DD-PBE0 on HSE06 geometries predicts that Mn on Ga's site next to interstitial Li in wurtzite GaN (P63mc) (charge +1, spin 2, about C1 symmetry, nucleus: Mn with 4 N at 1.91 to 2.13 Å and 1 Li at 2.35 Å, part of the defect and with the most spin) (remark: transition-metal guests' couplings missed their lab check; the orbital term is left out, and may be large) has a ⁵⁵Mn isotropic hyperfine coupling constant of -80.3 MHz and a dipolar part T of the ⁵⁵Mn hyperfine interaction (A∥ = a_iso + 2T) of 19.9 MHz.